According to GGA-PBEsol, a tantalum dopant on a hafnium site in CoHfSi in F4̄3m, #216 (1 out of 8) has a largest atomic spin magnetic moment of 0.318 μ_B.